PbGe$_4$ in I$\bar{4}$m2; DFT (r2SCAN) (remark: doubtful: it includes the strain energy of another functional's geometry); formation energy: 0.16 eV per atom
Hf$_3$Co$_4$Ni$_2$Si$_6$ in F222; SevenNet-0 (machine-learned potential); formation energy: -0.79 eV per atom